Computed values

Calculations on MgIrIn4 in I4/mcm with r2SCAN yield an energy of formation of -0.3 eV per atom. Calculations on hexagonal Ca1 Fe3 Si2 in P63/mmc, No. 194 with r2SCAN yield an energy of formation of -0.3 eV per atom. Calculations on MnAl2Te4 in Fd-3m with r²SCAN+rVV10 yield an energy of formation of -0.5 eV per atom. With r²SCAN+U, we obtain for monoclinic Bi1 Co1 F5 in C2/c, No. 15 an energy of formation of -2.5 eV per atom. With r2SCAN, we obtain for RaAlSi5O2N7 in P1 an energy of formation of -1.8 eV per atom. Calculations on monoclinic Fe3 Rh2 in C2/m, No. 12 with r2SCAN yield an energy of formation of -0.1 eV per atom. Calculations on La2CoPtC in P4/mmm with r2SCAN yield an energy of formation of -0.6 eV per atom. With r2SCAN, we obtain for rhombohedral Mn1 Na3 S8 Y3 in R-3m, No. 166 an energy of formation of -1.8 eV per atom. Calculations on ScNi12 in I4/mmm with r2SCAN yield an energy of formation of -0.1 eV per atom. With r²SCAN+rVV10, we obtain for monoclinic Am1 As1 K1 S4 in P21/m, No. 11 an energy of formation of -1.1 eV per atom. With r2SCAN, we obtain for tetragonal Au1 Mn4 Ti5 in P4/mmm, No. 123 an energy of formation of -0.2 eV per atom. With r2SCAN, we obtain for tetragonal Cd4 In1 Sr5 in P4/mmm, No. 123 an energy of formation of -0.4 eV per atom. With r2SCAN, we obtain for hexagonal Co1 Mg6 Te2 in P-62m, No. 189 an energy of formation of -0.3 eV per atom. Calculations on monoclinic La5 S12 U2 in C2/m, No. 12 with r²SCAN+rVV10 yield an energy of formation of -2.2 eV per atom. Calculations on rhombohedral Mg3 Ni3 O8 Pd1 in R-3m, No. 166 with r²SCAN+U yield an energy of formation of -1.8 eV per atom. With r²SCAN+U, we obtain for triclinic H1 Li1 Mn1 O7 P2 in P-1, No. 2 an energy of formation of -2.3 eV per atom. With r2SCAN, we obtain for Y2PtAu3 in Pmm2 an energy of formation of -0.9 eV per atom. With r2SCAN, we obtain for Mg2Ag6Ga3 in P-1 an energy of formation of -0.1 eV per atom. Calculations on C8H24AsInSi2 in P-1 with r²SCAN+rVV10 yield an energy of formation of -0.2 eV per atom. With r2SCAN, we obtain for BaCaAu2In in I-4m2 an energy of formation of -0.7 eV per atom. With r²SCAN+rVV10, we obtain for C9H25NOPbSi2 in P-1 an energy of formation of -0.3 eV per atom. Calculations on orthorhombic Ga1 V1 Zr1 in Pnma, No. 62 with r2SCAN yield an energy of formation of -0.5 eV per atom. With r2SCAN, we obtain for triclinic Cu7 Ni4 Rh1 in P-1, No. 2 an energy of formation of 0.1 eV per atom. Calculations on rhombohedral Al3 Au6 La2 in R-3c, No. 167 with r2SCAN yield an energy of formation of -0.8 eV per atom.